Simulation summary

Q: What does r²SCAN+rVV10 give for the reaction SiH2(g) → SiH2* (addition to dangling bonds; the Si atom bridges the two sites) at the two atoms of the upper terrace's last dimer (bare Si and bare Si) on Si(001)-(2×1):H surface with SB steps of the rebonded type, bare only at the reaction site (4.73 nm² slab cell) (remark: a structure isn't fully relaxed)?
A: The ΔZPE of reaction (separated reactants → product) is 0.16 eV.

Task: estimate the ωB97M-V//ωB97X-D3(BJ) result for the reaction CHFClI⁺(g) → CFClI⁺(g) + H(g) (remark: not checked against measurements).
Answer: energy of dissociation at 0 K 2.06 eV

Q: What does r²SCAN on r²SCAN+rVV10 geometries give for an N atom (in H3NSi3; bonded to 3 Si, and to Ir of the surface) of reacted trisilylamine (split into H3NSi3 (on Ir) and 6 × H (on Ir)) on bare Ir(111) (coverage 0.98 per nm²) (remark: other products may be lower)?
A: The initial-state Bader charge of N (no core hole) is -2.09 e, the Bader charge on core-ionised N, counting the hole's positive charge is -1.69 e and the ΔN_Bader of the adsorbate (core-hole state minus ground state, overestimates charge transfer) is 1.00.

Q: What does PBE0-D3(BJ)//ωB97X-D3(BJ) give for the electron-impact fragmentation of Mo(C6H6)(CO)2 gas into the anion Mo(CO)2⁻ and the cation C6H6⁺ (remark: not checked against measurements)?
A: The 0 K thermochemical threshold energy is 10.68 eV.

Task: estimate the optB88-vdW//rev-vdW-DF2 result for Co(tmeda)(C2H4) adsorbed on Co(0001) (tmeda: tetramethylethylenediamine) (remark: the same calculation in rev-vdW-DF2 missed its lab check).
Answer: E_f (vs. Co(s), CH4(g), NH3(g), H2(g)) 6.11 eV

Q: What does r²SCAN+rVV10//rev-vdW-DF2 give for Al(C2H5)F* dissociation to Al(C2H5)* + F* on the RhAl(110) surface exposing both Al and Rh (remark: the same calculation in rev-vdW-DF2 missed its lab check)?
A: The reaction barrier measured from the adsorbed reactant is 0.90 eV.

Task: estimate the CCSD(T)//ωB97X-D3(BJ) result for I atom loss from gaseous NOI to form NO (remark: not checked against measurements).
Answer: bond dissociation energy (BDE) at 0 K 0.60 eV

Q: What does r²SCAN+rVV10 give for the band of the O-H stretch of hydrogen-bonded OH bonded to Si (the higher in wavenumber of 2 such; one mode per cell) at the reacting site after the step O-H* + HfCp(NMe2)3 → O-Hf(C5H5)(NMe2)2* + HNMe2 on hydroxylated α-cristobalite SiO2(101) (single silanols, 4.9 OH/nm²) (lateral cell size 1.6 nm²) (remark: the product may have lower forms)?
A: The ⟨d⟩ of the stretching bonds is 0.976 Å, the Cartesian IFC between the bonded atoms in the bond direction is 43.5 eV/Å² and the H···O hydrogen-bond length is 2.04 Å.

Q: What does transition-state theory on optB88-vdW//r²SCAN+rVV10 give for the reaction O-H* + Ti(NMe2)4 → O-Ti(NMe2)3* + HNMe2 (Ti(NMe2)4 = tetrakis(dimethylamido)titanium) at a full inhibitor layer of aniline (bound by aniline + OH* → C6H6N* + H2O; 2.7 per nm²) on a-TiO2 (4.1 OH/nm²) (surface cell area 1.46 nm², p = 10 Pa) (remark: not checked against measurements; a surface atom is drawn up, over an unknown barrier; one patch of a glass that a learned potential made; the top may be a constrained point on the way into the layer; with estimated vibrations)?
A: The log kb (base 10, backward reaction, s⁻¹) at 250 °C is 4.5.

Task: estimate the harmonic transition-state theory on rev-vdW-DF2 result for the elementary step H2* → 2H* on Ru(0001) in the presence of 1.9 acac* per nm² (1.59 nm² cell, acac: acetylacetonate) (remark: this method missed its lab check on clean surfaces' barriers).
Answer: 300 °C reverse rate constant per site at unit coverages, log10(k/s⁻¹) 6.6 and log10 of the reactive sticking probability at 300 °C, assuming no blocking by the layer 0.0

Task: estimate the HSE06 on r²SCAN geometries result for an In atom (bonded to 6 O; 2.92 Å from the defect) at an O vacancy holding two H (charge 0; as two H on metals; the missing O was bonded to 2 In and 1 Ga; nearest metals Ga at 1.8 Å, In at 2.3 Å, Zn at 2.8 Å, In at 2.9 Å and Zn at 3.5 Å) in InGaZnO4 quenched into the amorphous state at 270 K ps⁻¹ (remark: such values missed their lab check, which had only other elements; a learned potential made the glass; includes a lasting rearrangement of the glass).
Answer: ¹¹⁵In NMR quadrupolar coupling parameter C_Q -159 MHz

Task: estimate the r²SCAN with half a core hole result for an O atom (neighbours Ga at 1.88 Å (which has 4 O), In at 2.05 Å (5 O), Zn at 2.18 Å (5 O), In at 2.22 Å (6 O)) in amorphous In-Ga-Zn oxide (In:Ga:Zn = 10:1:1) (defect-free, quenched sample 4, 1 eV broadening, energy scale calibrated to ZnO's measured peak) (remark: not checked against measurements; a learned potential made the glass).
Answer: O K-edge absorption cross section at the 1st of 2 peaks 0.96 Mb and maximum cross-section σ_max of O K-edge absorption peak 2 of 2 1.12 Mb

Q: What does r²SCAN+rVV10 give for TiN(111) with 1 ML O on the next N sites, H on 1/3 of the O, and adsorbed BCl3 (molecular adsorption, coverage 1.08 nm⁻²) (remark: an idealized termination)?
A: The net Bader charge of the adsorbate is 0.10 e and the ΔΦ_ads is 1.70 eV.

Task: estimate the hybrid DFT (HSE06) result for Va_O–In_Hf in baddeleyite-type HfO2 (O site surrounded by 3 Hf atoms averaging 2.08 Å away, m_tot(q = +1) = 0 μB, m_tot(q = 0) = 1 μB) (remark: one charge is never the lowest (negative U); the host also self-traps holes; such values missed their lab check).
Answer: emission FWHM at 0 K for hole capture in charge state 0 0.51 eV

Q: What does PBE0-D3(BJ)//ωB97X-D3(BJ) give for the TaH2 + H⁻ channel of DEA to gaseous TaH3 (remark: not checked against measurements; a ground state's spin is unsure)?
A: The 0 K thermochemical threshold energy is 2.47 eV.

Task: estimate the rev-vdW-DF2 result for CH3C(O)2CC(CH2)O_ads on rhodium (211).
Answer: shortest C-Rh distance (adsorbate C, surface Rh) 2.04 Å, shortest O-Rh distance (adsorbate O, surface Rh) 2.02 Å, d_max(C-C) within the adsorbate 1.55 Å and longest C-O bond length in the adsorbate 1.46 Å

Task: estimate the B3LYP-D4/C-PCM result for the intermediate in the aqueous oxidation of the Si-Si bond of SiH2F-SiH3 (a cluster model of silicon) by peracetic acid (3 further explicit waters, etchant at 1 mol/L, multistep oxidation; at this point: adduct).
Answer: d(Si–Si) for the bond to the leaving group 2.350 Å, Si–O distance to the incoming group 2.051 Å and angle between the newly formed bond and the leaving-group bond 86 degrees

Q: What does ωB97M-V/SMD//B3LYP-D4 give for the second transition state in the aqueous cleavage of the Si-O bond of Si(OH)3-OSi(OH)3 (a cluster model of SiO2) by acetic acid (3 further explicit waters, etchant at 1 mol/L, associative path; at this point: H transfer)?
A: The Wiberg bond index of the Si–O bond to the leaving group is 0.45, the IAO partial charge of the central Si is 1.87 e and the net atomic charge of the leaving O from IAO population analysis is -0.93 e.

Q: What does non-spin-polarized r²SCAN+rVV10//rev-vdW-DF2 give for the reaction NH2NH* → NH2* + NH* on β-Mo2N(001) (remark: the same calculation in rev-vdW-DF2 missed its lab check; these minima needn't be the lowest)?
A: The forward energy barrier measured from the nearest reactant-side minimum along the reaction path is 0.666 eV and the Ea,rev from the local minimum directly following the TS is 1.849 eV.

Q: What does transition-state theory on optB88-vdW//r²SCAN+rVV10 give for tricarbonyl(trimethylenemethane)ruthenium adsorbed on a full inhibitor layer of methanesulfonic acid (bound by MeSO3H + NH2* → CH3SO3* + NH3; 3.4 per nm²), less one molecule per cell, on a-Si3N4 slab terminated by NH2 (4.3 nm⁻²) and NH (4.3 nm⁻²) (surface cell area 1.16 nm², p = 10 Pa) (remark: not checked against measurements; one patch of a glass that a learned potential made; the slab has a lower form; with estimated vibrations)?
A: The base-10 logarithm of the equilibrium fractional coverage of the intact adsorbate at 250 °C, without reactions is -6.4.

Q: What does HSE06 on r²SCAN+rVV10 geometries give for wurtzite GaN containing 8.33 at.% lanthanum relative to total cations (-2% biaxially strained (0001) film, disorder represented by a single Ga44La4N48 SQS, concerted polarization flip through the flat-layered hexagonal structure)?
A: The theoretical band gap (at the transition state) is 2.3 eV.

Q: What does r²SCAN with semicore states give for an O atom (bonded to 2 Ga and 2 Zn at 1.93 to 2.10 Å) in amorphous In-Ga-Zn oxide (In:Ga:Zn = 1:4:1) (defect-free, quenched sample 2) (remark: such values missed their lab check; a learned potential made the glass)?
A: The ¹⁷O quadrupolar coupling constant C_Q is -2.66 MHz.

Q: What does transition-state theory on optB88-vdW//r²SCAN+rVV10 give for the reaction MoO2Cl2 → MoO2Cl* + Cl* at a full inhibitor layer of acetylacetone (enol) (bound by Hacac → C5H7O2* + H*; 2.6 per nm²) on clean C54-TiSi2(001) (surface cell area 1.57 nm², p = 10 Pa) (remark: not checked against measurements; from a constrained structure, not a true saddle; the adsorbed precursor is ionized, so this holds only at about one per cell; the inhibitors move aside, over an unknown barrier; the slab has a lower form; the top may be a constrained point on the way into the layer; with estimated vibrations)?
A: The Arrhenius activation energy referenced to the adsorbed state at 400 °C is 0.18 eV, the decadic logarithm of the rate coefficient in s⁻¹ for reaction out of the adsorbed state at 400 °C is 10.9 and the log10(forward TOF / s⁻¹) at 400 °C, without the back reaction is 4.1.

Task: estimate the r²SCAN-D4//ωB97X-D3(BJ) result for the gas-phase ion-pair formation e⁻ + BH3(SMe2) → BH2(SMe2)⁺ + H⁻ + e⁻ (remark: not checked against measurements).
Answer: 0 K thermochemical threshold energy 9.19 eV

Q: What does transition-state theory on rev-vdW-DF2//r²SCAN+rVV10 give for the reaction InMe3 → InMe2* + Me* (InMe3 = trimethylindium) at a full inhibitor layer of butanethiol (bound by BuSH → C4H9S* + ½ H2; 5.9 per nm²), less one molecule per cell, on clean (110) surface of molybdenum (surface cell area 1.54 nm², p = 10 Pa) (remark: not checked against measurements; from a constrained structure, not a true saddle; the inhibitors move aside, over an unknown barrier; the top may be a constrained point on the way into the layer; with estimated vibrations)?
A: The Arrhenius activation energy referenced to the adsorbed state at 250 °C is 0.69 eV, the decadic logarithm of the rate coefficient in s⁻¹ for reaction out of the adsorbed state at 250 °C is 4.5 and the log10 of the reaction probability per surface collision at 250 °C is -9.2.

Task: estimate the r²SCAN+rVV10 on rescaled rev-vdW-DF2 geometries result for outward N diffusion at W(110) (initial state: most stable subsurface site down to 2.15 Å, final state: most stable surface site, 1.8 N atoms nm⁻²).
Answer: overall barrier height excluding zero-point energy 0.22 eV

Q: What does PBE0-D3(BJ)/SMD//B3LYP-D4 give for the aqueous reaction H2O + [B(OH)3(OSiH3)]⁻ → [B(OH)4]⁻ + SiH3(OH) (undissociated molecules at 1 mol/L in pure water, no explicit solvent) (remark: checked against only a few measurements)?
A: The free energy of reaction ΔGr (T = 25 °C) is 5.8 kJ mol⁻¹.

Q: What does DFT (r2SCAN) give for an O atom (bonded to 3 Ga; 3.65 Å from the defect) at an O vacancy (charge +2; the missing O was bonded to 3 In and 1 Ga; nearest metals In at 2.1 Å, Ga at 2.1 Å, In at 2.4 Å, In at 2.7 Å and Ga at 3.1 Å) in amorphous indium-gallium oxide (2:1 In:Ga) (remark: not checked against measurements; a learned potential made the glass; without the cell's charged background, about 0.2 eV higher per unit of positive charge; with the core hole its sign may differ)?
A: The initial-state O 1s core-level shift (CLS) from the mean O binding energy in the defect-free film is 0.70 eV and the O 1s binding energy shift without final-state effects, relative to the same atom in the absence of the defect is 0.04 eV.

Task: estimate the HSE06 on r²SCAN geometries result for an O atom (bonded to 4 In; 3.49 Å from the defect) at interstitial H (charge +1; as a hydroxyl; nearest metals In at 2.7 Å, In at 2.8 Å, In at 2.8 Å, Ga at 3.0 Å and In at 3.2 Å) in amorphous In-Ga oxide (In:Ga = 3:1) (remark: such values missed their lab check; a learned potential made the glass; includes a lasting rearrangement of the glass).
Answer: ¹⁷O quadrupolar coupling constant C_Q -2.76 MHz

Q: What does DFT (r2SCAN) give for the O_i defect in GaN (remark: the spin is unsure; a lower state may be missing)?
A: The number of unpaired electrons (q = +1) is 1, the number of unpaired electrons (q = 0) is 0.0, the number of unpaired electrons (q = -2) is 0.0 and the on-site magnetic moment of O in the +1 charge state, integrated over the PAW sphere is 0.11 μ_B.

Task: estimate the LDA on r²SCAN+rVV10 geometries result for a free-standing (001) slab of polar orthorhombic (Pca21) Hf0.5Zr0.5O2 with 6 cation layers (polar axis c, Hf and Zr in alternate planes, at +1.5% biaxial strain, with 1 × (OH⁻ added on the positive face and H⁺ added on the negative face) per 27 Å² cell) (remark: not checked against measurements; rough, as the bare film leaves this phase).
Answer: ΔE per surface charge pair added by H2O uptake, vs. the bare slab (negative if favorable) -1.171 eV

Task: estimate the binary-encounter-Bethe (BEB) theory on Hartree-Fock orbitals with an ωB97M-V threshold result for gaseous SiF2Cl2 (name: dichlorodifluorosilane).
Answer: maximum of the total ionization cross section σ_ion(E) for electron collisions 9.35 Å²